Computed values

β-Si$_{3}$N$_{4}$, silicon–nitrogen divacancy (Va$_\text{Si}$–Va$_\text{N}$), lowest formation energy configuration for each q by r2SCAN meta-GGA (remark: not checked against measurements) -> charge-state -1 relaxation volume, Fermi level pinned to the valence band edge -7.3 Å^3, V$_{rel}$ (q = -1, E$_{F}$ = CBM) -9.6 Å^3, change in formation energy per unit tensile biaxial strain in the (001) plane for charge state -1 with the Fermi level at the valence band maximum 258 meV/%, strain derivative of the defect formation energy for uniaxial stress along [100] (tensile strain positive), charge state -1, E$_{F}$ at the VBM, minimum over defect orientations -4 meV/%, upper limit over orientations of the formation energy vs. tensile strain slope, uniaxial stress along [100], charge -1, Fermi energy at the valence band edge 175 meV/%
pair of neutral Ne and Ti atoms in vacuum, classical trajectories on the repulsive branch of the lowest potential curve found, at the stated c.m. energy by scalar-relativistic Hartree-Fock (remark: not checked against measurements) -> transport cross section at 100 eV 2.61 Å², transport cross section at 300 eV 1.37 Å², transport cross section at 1000 eV 0.657 Å², transport cross section at 3000 eV 0.278 Å²
a-InGaZnO (In:Ga:Zn = 1:3:2) with one O atom replaced by Cl, O site with d(O–Ga) = 1.85 Å, d(O–In) = 2.06, 2.12 Å and d(O–Zn) = 2.47 Å in the defect-free cell, ε$_{F}$ at CBM, μ = ½E(Cl$_{2}$) and ½E(O$_{2}$) by DD-PBE0 (remark: a learned potential made the glass; not checked against measurements; one site in one model) -> E$_{f}$ (q = +1) 3.15 eV
O(2×2)/Ru(0001) surface with hcp-site O at 1/4 ML coverage, surface O atom (bonded to 3 Ru, and to Al of the adsorbate; 0.1 Å above the adsorbate-free surface's top heavy atom) beside intact adsorbed AlH3(NMe3), surface concentration Γ = 0.99 nm⁻² by r2SCAN ΔSCF on r2SCAN+rVV10 geometries (remark: its lab check passed, but had no case like this; at best metastable, as a reacted form is lower) -> O 1s core-level binding energy relative to E$_{F}$ (calibrated against one experimental peak) 530.35 eV
IrCl adsorbed on Ir(111) precovered with 16.5 Si per nm², 1.03 nm² cell by rev-vdW-DF2 (remark: this method missed its lab check on clean surfaces; the surface itself rearranges; the layer rearranges into a lower form than its reference; an adsorbed state may be short-lived; the layer is metastable) -> formation energy relative to Ir(s), HCl(g) and H$_{2}$(g) -1.72 eV, adsorption energy relative to that on the clean surface (positive = destabilized) -1.74 eV
tetragonal (P42/nmc) Hf0.5Zr0.5O2 with Yb on 12.5% of the cation sites and compensating vacancies on 3.12% of the O sites, stress-free, one quasi-random Hf14Zr14Yb4O62 cell by DFT-LDA (remark: not checked against measurements) -> tr(ε$_{∞}$)/3 5.25
iridium adatom on freestanding polycrystalline-type graphene with a 21.8° tilt grain boundary of pentagon-heptagon (5-7) dislocations, at its adsorption site by r2SCAN+rVV10 (remark: the spin state depends on the k-mesh) -> local magnetic moment on the Ir atom from Hirshfeld partitioning 0.00 Bohr magnetons, total magnetic moment 0 Bohr magnetons
gas-phase reaction ScBr3 → ScBr2 + Br by CCSD(T)//PBE0-D3(BJ) (remark: not checked against measurements; the program warned about an electronic state) -> bond dissociation enthalpy at 298 K 453.0 kJ mol⁻¹
antiparallel PtS$_{2}$ bilayer undergoing an interlayer translation from the AbC AcB to the AbC BaC registry, at 2 GPa vertical pressure, sites listed from the bottom up, capitals for anions by optB86b-vdW (remark: not checked against measurements; sensitive to the choice of valence shells) -> line energy of a shear domain wall in the Frenkel-Kontorova model 1.183 eV/nm, tensile DW energy (FK model) 1.970 eV/nm, tensile domain wall thickness in the FK model 3.82 nm
SiH$_{3}$N⁻ formation through loss of neutral SiH$_{3}$ in DEA to gaseous NSi$_{2}$H$_{6}$, parent molecule: disilylaminyl radical by r2SCAN-D4//ωB97X-D3(BJ) (remark: not checked against measurements) -> reaction threshold energy from thermochemistry at 0 K 2.31 eV
the reaction MoO2N* → MoON* + O* on Mo/N-terminated β-Mo2N(001) by RPBE//rev-vdW-DF2 (remark: this method puts whole depositions too far uphill) -> reaction energy at infinite separation of the adsorbed species 0.91 eV
dicobalt hexacarbonyl tert-butylacetylene adsorbed on fluorinated β-Ga2O3(010), with 2.9 terminal F and 8.7 bridging F per nm², associative (non-dissociative) adsorption at 0.73 nm⁻² by r2SCAN+rVV10 in VASP (remark: not checked against measurements; the surface is metastable, as it has a lower form) -> energy of adsorption, negative when adsorption is favorable -1.54 eV
Cl-covered Ge(111), reaction GeH2(g) + Cl* → GeH2Cl* (insertion in a surface bond) at a surface Ge atom, 1.25 nm² cell by r2SCAN+rVV10 (remark: not checked against measurements; other bonds change too) -> E$_{ads}$ of the unreacted molecule (negative = bound) -0.95 eV, reaction energy from separated reactants to product -2.35 eV
adsorbed C2 on CoSi(100) (mixed Co/Si termination, 13.7 Si/nm² preadsorbed), supercell area of 1.17 nm² by optB88-vdW//rev-vdW-DF2 (remark: the same calculation in rev-vdW-DF2 missed its lab check on clean surfaces; the surface itself rearranges; the layer rearranges into a higher form than its reference, and a lower one may exist) -> formation energy referenced to gas-phase CH$_{4}$ and H$_{2}$ 4.13 eV, adsorption energy relative to that on the clean surface (positive = destabilized) 0.14 eV
TiN(111) covered by a complete O layer continuing the N sublattice, with H on one third of the O atoms, reaction O-H* + Ru(EtCp)2 → O-Ru(EtCp)* + EtCpH (Ru(EtCp)2 = bis(ethylcyclopentadienyl)ruthenium), surface cell area 0.93 nm² by r2SCAN+rVV10 (remark: this method missed its lab check on barriers; a higher saddle may lie on the way; crowded by its periodic images; the path was followed in a higher electronic state; the saddle covers only part of the step) -> E$_{a}$ from the adsorbed state 2.23 eV, transition-state energy relative to the separated reactants 0.93 eV
scission of chemisorbed HCO into adsorbed CH and adsorbed O on CsCl-type RuSi(110) with Ru/Si termination by harmonic transition-state theory on rev-vdW-DF2 (remark: this method missed its lab check on barriers) -> log10 k$_{fwd}$ (s⁻¹) at 200 °C 2.2, log10 k$_{fwd}$ (s⁻¹) at 300 °C 4.0, log10 k$_{fwd}$ (s⁻¹) at 400 °C 5.3, log10 k$_{b}$ (s⁻¹ per site, unit coverages) at 300 °C 0.9